With HSE, we obtain for substitutional Mg on the Se site (MgSe) (site 1 of 3) in monoclinic ZrSe3 (zirconium triselenide) (space group P21/m) (1 in 24) a theoretical energy gap between occupied and unoccupied states of 0.000 eV.
With RS-DDH, we obtain for substitutional C on the O site (CO) (site 4 of 4) in orthorhombic Al2SiO5 (space group Pnnm) (1 in 20) a theoretical energy gap between occupied and unoccupied states of 4.369 eV.
With GAM, we obtain for substitutional Cd on the Cu site (CdCu) in trigonal Sr3Cu2Zn2Sb4 (space group P-3m1) (1 in 8) a theoretical energy gap between occupied and unoccupied states of 0.000 eV.
Calculations on a neutral Si vacancy defect (VSi) in langasite-type Ba3Fe3Si2TaO14 (46-atom cell) with GGA-PBEsol (remark: not the ground state) yield a theoretical energy gap between occupied and unoccupied states of 0.289 eV.
Calculations on substitutional Pb on the Ru site (PbRu) in orthorhombic RuAl2 (space group Fddd) (1 in 8) with MN15-L yield a theoretical energy gap between occupied and unoccupied states of 0.000 eV.
Calculations on substitutional P on the S site (PS) (site 2 of 2) in monoclinic Rb2Ag2GeS4 (space group C2/c) (1 in 16) with HSE12 yield a theoretical energy gap between occupied and unoccupied states of 1.657 eV, a total magnetization of the cell of 1 μB and a largest local magnetic moment (spin contribution) of 0.363 μB.
With MS1, we obtain for substitutional P on the As site (PAs) (site 6 of 6) in trigonal In5GaAs6 (space group P3m1) (1 in 18) a theoretical energy gap between occupied and unoccupied states of 0.000 eV.
With r2SCANh, we obtain for neutral antisite Ni on the I sublattice (NiI) in rhombohedral LiNi2IO6 (space group R3) (40-atom cell) a theoretical energy gap between occupied and unoccupied states of 1.365 eV, a total magnetization of the cell of 3 μB and a largest local magnetic moment (spin contribution) of 1.721 μB.
With r2SCAN-L, we obtain for substitutional Bi on the Si site (BiSi) (site 1 of 3) in trigonal SnSi7Ge8 (space group P3m1) (7.14% Bi) a theoretical energy gap between occupied and unoccupied states of 0.000 eV.
With LDA, we obtain for a neutral P vacancy defect (VP) (site 4 of 4) in monoclinic GaAl7N4P4 (space group Cm) (48-atom cell) a theoretical energy gap between occupied and unoccupied states of 0.000 eV.
With HSE, we obtain for rhombohedral Hf4O (space group R-3) a theoretical energy gap between occupied and unoccupied states of 0.000 eV.
Calculations on substitutional Bi on the Te site (BiTe) in tetragonal MgY2Te4 (space group I41/amd) (1 in 16) with GGA-PBEsol yield a theoretical energy gap between occupied and unoccupied states of 0.000 eV.
Calculations on substitutional Sn on the Mo site (SnMo) in 2H-molybdenum diselenide (space group P63/mmc) (1 in 8) with r2SCAN+D3(BJ) yield a theoretical energy gap between occupied and unoccupied states of 0.000 eV.
With TM, we obtain for a neutral Y vacancy defect (VY) (site 3 of 3) in rhombohedral Y6ScAlN8 (space group R-3m) (48-atom cell) (remark: doubtful: the moment doesn't fit the electron count, so bands are partly filled on this k-mesh) a theoretical energy gap between occupied and unoccupied states of 0.000 eV.
With GGA-PBEsol, we obtain for BaMnP2Se8 (space group P-3) a theoretical energy gap between occupied and unoccupied states of 0.133 eV.
Calculations on a neutral Sb vacancy defect (VSb) in zincblende indium antimonide (32-atom cell) with r²SCAN yield a theoretical energy gap between occupied and unoccupied states of 0.000 eV.